Calculated properties

formula & case & functional & remark & kinetic energy left in the outward centre-of-mass motion of GeCl once free of the surface, estimated for a recoil of 6.591 eV [eV] & kinetic energy left in the outward centre-of-mass motion of GeCl once free of the surface, estimated for a recoil of 7.049 eV [eV] \\
\hline
bare buckled-dimer Ge(100)-p(2×2) + Cl (6.3 nm⁻²) & recoil ejection of GeCl from the surface, center-of-mass impulse on GeCl along the outward normal, with its Ge atom 2.03 Å below the highest atom and 3 Ge-Ge bonds to the substrate, cell area 1.28 nm², T = 0 K & r2SCAN molecular dynamics & not checked against measurements & 0.37 & 1.23 \\